Calculated properties

Calculations on the reaction RuCpEt(CO)2 → Ru(C5H5)Et(CO)* + CO (RuCpEt(CO)2 = dicarbonyl(cyclopentadienyl)(ethyl)ruthenium) at a full inhibitor layer of acetic acid (bound by AcOH + OH* → C2H3O2* + H2O; 3.4 per nm²), less one molecule per cell, on amorphous SiO2 with 4.1 OH per nm² (1.45 nm² cell) with r2SCAN+rVV10 (remark: not checked against measurements; one patch of a glass that a learned potential made; the slab has a lower form) yield a reaction energy (from the separated reactants to the adsorbed products) of 1.40 eV. Calculations on the reaction [C6H9]* + RuO4 → [C6H9]O2RuO2* at a full inhibitor layer of 1-hexyne (bound by BuCCH → C6H9* + ½ H2; 5.6 per nm²), less one molecule per cell, on bare TiN(100) slab (1.78 nm² cell) with rev-vdW-DF2//r2SCAN+rVV10 (remark: not checked against measurements; its electronic state is in doubt; other bonds change too) yield a reaction energy (from the separated reactants to the adsorbed products) of -4.03 eV. Calculations on the reaction [C2H5O]* + Hf(NEtMe)4 → NEtMe* + [C2H5O]Hf(NEtMe)3 (Hf(NEtMe)4 = tetrakis(ethylmethylamido)hafnium) at a full inhibitor layer of ethanol (bound by EtOH + OH* → C2H5O* + H2O; 5.9 per nm²) on OH-terminated amorphous HfO₂ (6.7 OH nm⁻²) (1.19 nm² cell) with optB88-vdW//r2SCAN+rVV10 (remark: not checked against measurements; one patch of a glass that a learned potential made) yield a reaction energy (from the separated reactants to the adsorbed products) of -0.54 eV and a reaction energy (from the separated reactants to the separated products) of 0.36 eV. With rev-vdW-DF2//r2SCAN+rVV10, we obtain for the reaction N-H* + MoCp2H2 → N-MoH(C5H5)2* + H2 (MoCp2H2 = bis(cyclopentadienyl)dihydridomolybdenum) at a full inhibitor layer of acetic acid (bound by AcOH + NH2* → C2H3O2* + NH3; 4.3 per nm²) on amorphous Si₃N₄ with 4.3×10¹⁴ cm⁻² NH₂ and 4.3×10¹⁴ cm⁻² NH (1.16 nm² cell) (remark: not checked against measurements; its edge-sharing tetrahedra may be unusually reactive; one patch of a glass that a learned potential made; the slab has a lower form) a reaction energy (from the separated reactants to the adsorbed products) of 1.15 eV. Calculations on the reaction Ru(tmm)(CO)3 → Ru(tmm)(CO)2* + CO* (Ru(tmm)(CO)3 = tricarbonyl(trimethylenemethane)ruthenium) at a full inhibitor layer of p-toluidine (bound by toluidine → C7H8N* + ½ H2; 4.0 per nm²) on Cu(111) (clean surface) (1.48 nm² cell) with r2SCAN+rVV10 (remark: not checked against measurements; a surface atom is drawn up, over an unknown barrier; the inhibitors move aside, over an unknown barrier) yield a reaction energy (from the separated reactants to the adsorbed products) of 1.26 eV. With r2SCAN+rVV10, we obtain for the reaction Ru(tmm)(CO)3 → C7H5O3Ru* + H* (by C-H scission; Ru(tmm)(CO)3 = tricarbonyl(trimethylenemethane)ruthenium) at a full inhibitor layer of FC6H4NH2 (bound by FC6H4NH2 → C6H5NF* + ½ H2; 2.5 per nm²) on bare Ru(0001) (1.57 nm² cell) (remark: not checked against measurements) a reaction energy (from the separated reactants to the adsorbed products) of 0.13 eV. With HSE06-D3(BJ)//r2SCAN+rVV10, we obtain for the reaction O-H* + MoO2Cl2 → O-MoO2Cl* + HCl at a full inhibitor layer of ethanol (bound by EtOH + OH* → C2H5O* + H2O; 3.4 per nm²), less one molecule per cell, on amorphous MoO3 with 4.1 OH per nm² (a model of molybdenum's native oxide) (1.46 nm² cell) (remark: not checked against measurements; a structure isn't fully relaxed; one patch of a glass that a learned potential made) a reaction energy (from the separated reactants to the separated products) of 0.01 eV. Calculations on the reaction O-[C8H11O2Si]* + MoO2Cl2 → O-MoOCl2(O[C8H11O2Si])* at a full inhibitor layer of trimethoxy(phenyl)silane (bound by SiPh(OMe)3 + H* → SiC8H11O2* + CH4O; 1.8 per nm²) on OH-terminated amorphous Al₂O₃ (7.2 OH nm⁻²) (1.11 nm² cell) with optB88-vdW//r2SCAN+rVV10 (remark: not checked against measurements; one patch of a glass that a learned potential made; the slab has a lower form) yield a reaction energy (from the separated reactants to the adsorbed products) of -1.10 eV. Calculations on the reaction [C4H9S]* + SiH2I2 → I* + [C4H9S]SiH2I at a full inhibitor layer of butanethiol (bound by BuSH → C4H9S* + ½ H2; 6.1 per nm²) on W(110) (clean surface) (1.48 nm² cell) with optB88-vdW//r2SCAN+rVV10 (remark: not checked against measurements) yield a reaction energy (from the separated reactants to the separated products) of 0.43 eV. Calculations on the reaction Ru(acac)(CO)2* + H2 → RuH(CO)2* + Hacac on hydroxylated monoclinic ZrO2(-111), with 4.5 bridging OH per nm², carrying the product of Ru(acac)2(CO)2 → Ru(acac)(CO)2* + acac* (1.33 nm² cell) with optB88-vdW//r2SCAN+rVV10 (remark: not checked against measurements; the precursor's own reaction is doubtful) yield a reaction energy (from the separated reactants to the adsorbed products) of 1.23 eV, a reaction energy (from the separated reactants to the separated products) of 1.83 eV and a desorption energy of the gaseous product of 0.60 eV.